Simulation summary

Compound; Space group; System; Functional; Remark; ²⁹Si isotropic hf coupling (A_xx + A_yy + A_zz)/3 [MHz]; ²⁹Si anisotropic HFCC A_aniso (A∥ = A_iso + 2A_aniso) [MHz]
diamond cubic Si; Fd-3m; Sn on Si's site next to interstitial C, charge -1, spin 1/2, about Cs symmetry, nucleus: Si with 4 Si at 2.35 to 2.36 Å, 4.17 Å from the atom with the most spin; DD-PBE0 on HSE06 geometries; "probably depends on the cell's size; the isotropic part lacks core polarization"; -24.9; -0.19